Calculated properties

Crystal; Symmetry; System; Method; Remark; Result
MoWO6; P4/mmm; external pressure of 10 GPa; DFT-PBE; doubtful; DOS within ~0.2 eV of E_F 0.071 states/eV per atom
CuCaOS; Pmmm; -; rSCAN; doubtful; DOS within ~0.2 eV of E_F 0.216 states/eV per atom
SbNbTe4; -; sheet; DFT-PBEsol; -; DOS within ~0.2 eV of E_F 0.587 states/eV per atom
Cu2SrSb2; P4/nmm; -0.5% equibiaxial strain in (001); DFT-r2SCAN; -; "DOS within ~0.2 eV of E_F 0.285 states/eV per atom; total energy per atom referenced to zero strain 0.460 meV per atom; average in-plane stress (tensile positive) -0.578 GPa"
Al2CoCu; Fm-3m; -; DFT (LDA); -; "DOS within ~0.2 eV of E_F 0.525 states/eV per atom; average electron speed at the Fermi level 5.498 10⁵ m/s"
FeCoPtNi; Pmmm; +2% biaxial strain in the (001) plane; DFT-PBEsol; -; "DOS within ~0.2 eV of E_F 0.803 states/eV per atom; average electron speed at the Fermi level 3.419 10⁵ m/s; spin polarization near the Fermi level -56.48 %; maximum atom-resolved spin moment 2.939 μB"
AlTi2N; P6_3/mmc; -0.8% equibiaxial strain in (0001); DFT-PBE; -; "DOS within ~0.2 eV of E_F 0.472 states/eV per atom; total energy per atom referenced to zero strain 1.792 meV per atom; average in-plane stress (tensile positive) -2.652 GPa"
SnGe; I-4m2; +1% biaxial strain in the (110) plane; LDA (VWN); -; "DOS within ~0.2 eV of E_F 0.469 states/eV per atom; average electron speed at the Fermi level 11.86 10⁵ m/s"
TlZnScC2; P-4m2; external pressure of 10 GPa; DFT (LDA); doubtful; DOS within ~0.2 eV of E_F 0.108 states/eV per atom
CoNiO2; R-3m; +2.25% biaxial strain parallel to (0001), zero out-of-plane strain; DFT-PBEsol; doubtful; DOS within ~0.2 eV of E_F 0.475 states/eV per atom
Cu5Ag2Co; P3m1; [1-100] axis strained by -2.25%, remaining dimensions unchanged; WC; -; "DOS within ~0.2 eV of E_F 0.479 states/eV per atom; spin polarization near the Fermi level -36.65 %; maximum atom-resolved spin moment 1.640 μB; total energy per atom referenced to zero strain 5.512 meV per atom; uniaxial stress (tension positive) -6.492 GPa"
VO2; I41/amd; -; DFT-PBEsol; -; "DOS within ~0.2 eV of E_F 0.646 states/eV per atom; spin polarization near the Fermi level 99.06 %; maximum atom-resolved spin moment 1.252 μB"
MoReS4; P-6m2; -; DFT-PBE; -; "DOS within ~0.2 eV of E_F 0.554 states/eV per atom; spin polarization near the Fermi level 14.71 %; maximum atom-resolved spin moment 0.323 μB"
Ti3VSi2Ge2; Pm; +2.4% equibiaxial strain in (010); DFT-PBEsol; -; "DOS within ~0.2 eV of E_F 0.543 states/eV per atom; total energy per atom referenced to zero strain 12.25 meV per atom; average in-plane stress (tensile positive) 5.476 GPa"
InLiO; P4/mmm; -; WC; -; "DOS within ~0.2 eV of E_F 0.156 states/eV per atom; average electron speed at the Fermi level 7.682 10⁵ m/s"
Ti3NbC4; Pmmm; +2.4% equibiaxial strain in (001); r2SCAN+rVV10; doubtful: the k-mesh, or the interpolation on it, may be too coarse; DOS within ~0.2 eV of E_F 0.234 states/eV per atom
famatinite-type Cu3SbSe4; -; +3% equibiaxial strain in (001); PBE+D3(BJ); -; DOS within ~0.2 eV of E_F 0.357 states/eV per atom
Nb3TaC2N2; Cm; uniaxial [010] strain of -1%; DFT (LDA); -; "DOS within ~0.2 eV of E_F 0.425 states/eV per atom; total energy per atom referenced to zero strain 0.565 meV per atom; uniaxial stress (tension positive) -1.502 GPa"
NbO2; P42/mnm; on the lattice of VO2; DFT-PBEsol; -; DOS within ~0.2 eV of E_F 0.489 states/eV per atom
MnBaPAs; I4/mmm; -1.6% equibiaxial strain in (110); DFT-PBEsol; -; "DOS within ~0.2 eV of E_F 0.474 states/eV per atom; maximum atom-resolved spin moment 2.712 μB; average in-plane stress (tensile positive) -2.297 GPa"
TiNbAlC; P-6m2; +1% biaxial strain in the (0001) plane, other dimensions held; optB88-vdW; -; "DOS within ~0.2 eV of E_F 0.367 states/eV per atom; total energy per atom referenced to zero strain 3.382 meV per atom; average in-plane stress (tensile positive) 3.750 GPa"
Ni4Pt2Si3; Amm2; -; DFT-PBE; -; DOS within ~0.2 eV of E_F 0.243 states/eV per atom
hcp Ru; P63/mmc; -3.6% biaxial strain in the (11-20) plane, other dimensions held; DFT-r2SCAN; -; "DOS within ~0.2 eV of E_F 0.701 states/eV per atom; average electron speed at the Fermi level 7.296 10⁵ m/s; total energy per atom referenced to zero strain 104.2 meV per atom; average in-plane stress (tensile positive) -37.04 GPa"
strontium subnitride; R-3m; -; DFT-PBE; -; "DOS within ~0.2 eV of E_F 0.316 states/eV per atom; average electron speed at the Fermi level 4.784 10⁵ m/s"